Calculated properties

Compound; Symmetry; Case; Functional; Result
NaCrO(PO₄); #15; -; HSE06 hybrid DFT; calculated direct gap Eg^dir 1.60 eV
NiIr₄CuGa₂; #123; Mössbauer signal from 193Ir nuclei; r2SCAN meta-GGA; Ir isomer shift relative to Ir metal -0.98 mm/s
CuAgAu₆; #123; -; r2SCAN meta-GGA; interband ε2 averaged over 800–2500 nm 13
SrNi2BiSb; P21/m; -; r2SCAN meta-GGA; ρλ along the worst axis 46.0 ×10⁻¹⁶ Ω m²
SrLa₅P₆; #12; -; r2SCAN+rVV10; "volume-normalized absorption cross section of a small nanosphere in water (400–700 nm) 13 μm²/μm³; volume-normalized absorption cross section of a small nanosphere in water (700–1350 nm) 8.1 μm²/μm³"
MgBe₂H₆; #72; -; r2SCAN meta-GGA; "hole effective mass along the a axis 0.66 m₀; mh* (∥ b) 2.7 m₀; hole mass parallel to the c-axis 4.5 m₀"
ScHf₅N₅; #12; -; r2SCAN meta-GGA; "width of the photon-energy range with hyperbolic dispersion 0.00 eV; interband ε2 averaged over 800–2500 nm 33"
CsSrTiI₆; #1; -; r2SCAN+U+rVV10; average volume per atom 41.7 Å^3/atom
CsRbVS₃; #12; -; r2SCAN+rVV10; electron band mass 3.50 m₀
SrPdGa4; Cmcm; -; r2SCAN meta-GGA; "shear modulus 35.7 GPa; modulus of elasticity 90.7 GPa; transverse contraction ratio 0.27; mass density 6.67 g/cc; K 65.1 GPa; universal anisotropy factor AU 0.33"
BaInGa₃; #107; -; r2SCAN meta-GGA; "color coordinate L* 81; color coordinate a* 1; CIELAB b* -3; chroma (C*ab) 3"
FeNi₅Pt₂; #55; -; r2SCAN meta-GGA; N(EF) 0.71 per eV per atom